crystal; space group; case; functional; remark; result
PZT 50/50 (Pb2ZrTiO6); R3m, rhombohedral; Nb_Zr defect; r2SCAN with HSE06 band edges; -; "no. of unpaired electrons for defect charge +1 0.00; no. of unpaired electrons for defect charge 0 1; no. of unpaired electrons for defect charge -1 2"
copper magnesium tin selenide (Cu2MgSnSe4); I-4, tetragonal; Sb_Sn defect; r2SCAN with HSE06 band edges; -; "no. of unpaired electrons for defect charge +1 0.00; no. of unpaired electrons for defect charge 0 1"
bismuth zinc zirconium oxide (Bi2ZnZrO6); R3, rhombohedral; Al_Zn defect; r2SCAN with HSE06 band edges; -; "no. of unpaired electrons for defect charge +1 0.00; no. of unpaired electrons for defect charge 0 1; no. of unpaired electrons for defect charge -1 0.00"
Sr6SnO8; Fm-3m; La on Sr's site; r2SCAN with HSE06 band edges; further charges may be stable; "no. of unpaired electrons for defect charge +1 0.00; no. of unpaired electrons for defect charge 0 1"
BaAl4O7; Pnma; K on Ba's site; r2SCAN with HSE06 band edges; further charges may be stable; "no. of unpaired electrons for defect charge 0 1; no. of unpaired electrons for defect charge -1 0.00"
Sr7Zr(BO3)6; R-3; Zr vacancy; r2SCAN with HSE06 band edges; -; "no. of unpaired electrons for defect charge -3 1; no. of unpaired electrons for defect charge -4 0.00"
lithium barium rhenium nitride (LiBa2ReN4); P21/m, monoclinic; Li_Ba defect, site 2e at 0.69 0.25 0.42; r2SCAN with HSE06 band edges; further charges may be stable; "no. of unpaired electrons for defect charge 0 1; no. of unpaired electrons for defect charge -1 0.00"
La2Zr2O7; Fd-3m; Al on Zr's site; r2SCAN with HSE06 band edges; -; "no. of unpaired electrons for defect charge +3 0.00; no. of unpaired electrons for defect charge +2 1; no. of unpaired electrons for defect charge +1 0.00; no. of unpaired electrons for defect charge -1 0.00"
scheelite lutetium orthovanadate; -; interstitial vanadium; r2SCAN with HSE06 band edges; -; "no. of unpaired electrons for defect charge +5 0.00; no. of unpaired electrons for defect charge +4 1; no. of unpaired electrons for defect charge +3 2; no. of unpaired electrons for defect charge +1 2; no. of unpaired electrons for defect charge 0 3; no. of unpaired electrons for defect charge -1 2"
pyrochlore scandium disilicate; Fd-3m, cubic; Si_Sc defect; r2SCAN with HSE06 band edges; -; "no. of unpaired electrons for defect charge +1 0.00; no. of unpaired electrons for defect charge 0 1; no. of unpaired electrons for defect charge -1 0.00"
strontium metavanadate (SrV2O6); C2/m, monoclinic; Sr_i defect; r2SCAN with HSE06 band edges; "further charges may be stable; The perfect crystal gains by a distortion that a defect or a carrier set off in another calculation, so it is probably unstable at 0 K, and these numbers are for the undistorted form"; "no. of unpaired electrons for defect charge +2 0.00; no. of unpaired electrons for defect charge +1 1"
lanthanum niobium oxide (La3NbO7); Cmcm, orthorhombic; Va_O defect, site 16h at 0.12 0.31 0.53; r2SCAN with HSE06 band edges; "further charges may be stable; The perfect crystal gains by a distortion that a defect or a carrier set off in another calculation, so it is probably unstable at 0 K, and these numbers are for the undistorted form"; "no. of unpaired electrons for defect charge +2 0.00; no. of unpaired electrons for defect charge +1 1"
cubic perovskite STO; -; Ti_i defect; r2SCAN with HSE06 band edges; "further charges may be stable; The perfect crystal gains by a distortion that a defect or a carrier set off in the larger supercell, so it is probably unstable at 0 K, and these numbers are for the undistorted form"; "no. of unpaired electrons for defect charge +4 0.00; no. of unpaired electrons for defect charge +3 1"
stannite copper zinc germanium sulfide; I-42m, tetragonal; N_S defect; r2SCAN with HSE06 band edges; -; "no. of unpaired electrons for defect charge 0 1; no. of unpaired electrons for defect charge -1 0.00"
strontium indium phosphide (Sr3In2P4); Pnnm, orthorhombic; In_i defect; r2SCAN+rVV10 with HSE06 band edges; -; "no. of unpaired electrons for defect charge +3 0.00; no. of unpaired electrons for defect charge +2 1; no. of unpaired electrons for defect charge +1 0.00"
α-bismuth tantalate; -; Cr_Ta defect; r2SCAN with HSE06 band edges; -; "no. of unpaired electrons for defect charge +1 0.00; no. of unpaired electrons for defect charge 0 1; no. of unpaired electrons for defect charge -1 2; no. of unpaired electrons for defect charge -2 3"
strontium yttrium oxide (SrY2O4); Fd-3m, cubic; Sr_i defect; r2SCAN with HSE06 band edges; further charges may be stable; "no. of unpaired electrons for defect charge +2 0.00; no. of unpaired electrons for defect charge +1 1"
chalcopyrite copper indium diselenide; -; N_Se defect; r2SCAN with HSE06 band edges; -; "no. of unpaired electrons for defect charge 0 1; no. of unpaired electrons for defect charge -1 0.00"
strontium scandium sulfide (SrSc2S4); Pnma, orthorhombic; Zr_Sc defect, site 4c at 0.08 0.25 0.9; r2SCAN with HSE06 band edges; further charges may be stable; "no. of unpaired electrons for defect charge +1 0.00; no. of unpaired electrons for defect charge 0 1"
scrutinyite-type tin dioxide; -; Al_Sn defect; r2SCAN with HSE06 band edges; further charges may be stable; "no. of unpaired electrons for defect charge 0 1; no. of unpaired electrons for defect charge -1 0.00"
half-Heusler hafnium nickel tin; -; Va_Sn defect; r2SCAN with HSE06 band edges; further charges may be stable; "no. of unpaired electrons for defect charge +2 0.00; no. of unpaired electrons for defect charge +1 1"
magnesium indium selenide (Mg2In2Se5); P-3m1, trigonal; Li_Mg defect; r2SCAN+rVV10 with HSE06 band edges; -; "no. of unpaired electrons for defect charge +1 0.00; no. of unpaired electrons for defect charge 0 1; no. of unpaired electrons for defect charge -1 0.00"
CdPtGeO5; C2/c, monoclinic; In_Cd defect; r2SCAN with HSE06 band edges; further charges may be stable; "no. of unpaired electrons for defect charge +1 0.00; no. of unpaired electrons for defect charge 0 1"
Ag2ZnIn2S5; Cm; Li on Zn's site; r2SCAN with HSE06 band edges; -; "no. of unpaired electrons for defect charge 0 1; no. of unpaired electrons for defect charge -1 0.00"